- Zn₂Pt₃Ti [P-3m1, #164]: r²SCAN unscreened plasma energy of the conduction electrons 4.04 eV, smallest eigenvalue of the unscreened plasma frequency tensor 3.73 eV, first (lowest) plasmon energy 18.34 eV, localised surface plasmon Q factor (−ε_1/ε_2) for 633 nm light 0.24, solar absorptance of an opaque sample 40 %, daylight transmission at 10 nm thickness 34 %
- Pd₂ZrSi₂ [I4/mmm, #139]: r²SCAN rigidity modulus 62.7 GPa, modulus of elasticity in tension 168 GPa, Poisson's ratio ν 0.34, theoretical density 7.57 g/cm3, incompressibility K 171 GPa, elastic anisotropy index Aᵁ 0.25
- CrCu₂Cs₂S₄ [P4₂/mcm, #132]: HSE06 calculated band gap 1.34 eV
- PtPd₅ [P-6m2, #187]: r²SCAN magnitude of m_s(Pd) with SOC 0.44 μB, magnitude of m_s(Pt) with SOC 0.35 μB, total spin magnetic moment with spin-orbit coupling 2.48 μB per formula unit